{"compound": "triclinic HgC4F6(1-11) surface", "space_group": "No. 2", "method": "r²SCAN+rVV10", "surface energy [J/m²]": 0.15}
{"compound": "trigonal Tl6Si2O7(10-10) surface", "space_group": "No. 147", "method": "DFT (r2SCAN)", "surface energy [J/m²]": 0.18}
{"compound": "Y2N", "space_group": "R-3m", "system": "(10-14) surface", "method": "DFT (r2SCAN)", "surface energy [J/m²]": 1.04}
{"compound": "rhombohedral perovskite BiAlO3(01-12) surface", "method": "r²SCAN+rVV10", "surface energy [J/m²]": 1.11}